First-principles data

Calculations on a 2D sheet of GeSSe (in-plane uniaxial ε = +2.4%, ⊥ shortest lattice translation, other dimensions kept constant) with DFT-HSE06 (remark: doubtful) yield an E_vac − E_CBM of 5.56 eV. With CHGNet 0.3.0 (machine-learned potential), we obtain for a 2D sheet of Bi₃SbTe₆ (uniaxial Δa/a_0 = +1.2%, with a the shortest lattice vector) an energy relative to the unstrained structure of 0.166 meV atom⁻¹ and a uniaxial stress as force per unit width (positive for tension) of 0.132 N/m.